First-principles data

| crystal | symmetry | case | method | remark | result |
|---|---|---|---|---|---|
| Nb2S | C2/m | (100) surface, 20.4 Å film | DFT-r2SCAN | - | electronic DOS in a window of about ±0.2 eV centered on the Fermi energy 0.533 states/eV per atom |
| ordered Sr2Al0.5Ga0.5Te4 | Pm, #6 | - | DFT-r2SCAN | - | cell volume per atom 34.2 Å3/atom |
| PrTeCl | P4/nmm, #129 | - | mBEEF | - | cell volume per atom 28.3 Å3/atom |
| AuSn3Sb | P21/c | (100) surface, 9.6 Å film | WC | doubtful: it includes the strain energy of another functional's geometry | surface formation energy 0.36 J/m² |
| Hg2CdTe3 | Cc, #9 | - | DFT-r2SCAN | doubtful: the gap is so narrow that the bands may be crossed or inverted | theoretical smallest valence-to-conduction band gap at the same k-point 0.033 eV |
| Ir3Hf2Sc2 | C2/m, #12 | - | DFT-PBEsol | - | theoretical Eg 0.00 eV |
| IrYb | - | (110) thin film, ~12 Å thick, outermost Ir replaced by Co | DFT-PBEsol | doubtful; 4f moments left out | total magnetic moment per atom 0.33 Bohr magnetons per atom |
| CuZr4N2 | P21/m, #11 | Hf dopant on a Zr site (16-fold site), site fraction 1/16 | r2SCAN+rVV10 | - | electronic DOS in a window of about ±0.4 eV centered on the Fermi energy 0.459 states/eV per atom |
| ordered CaPtSi0.25Ge0.75 | R3, #146 | - | SevenNet-l3i5 (machine-learned potential) | - | highest Γ-point phonon frequency of the simulation cell 403.2 cm⁻¹; formation energy referenced to the P213 phases of CaPtSi and CaPtGe -3.292 meV per atom |
| La8P3NTe4 | R-3m, #166 | neutral Te vacancy (site 2 of 2), 32-site supercell, all Δμ = 0 relative to the elemental phases | DFT-PBEsol | - | formation energy 3.70 eV |
| LaZnAsN | P63mc | (11-20) surface, 10.0 Å film | DFT-PBEsol | - | surface formation energy 0.78 J/m² |
| AlHf3N | Cmcm, #63 | Se dopant on a N site, site fraction 1/6 | r2SCAN+SOC | - | electronic DOS in a window of about ±0.4 eV centered on the Fermi energy 0.445 states/eV per atom |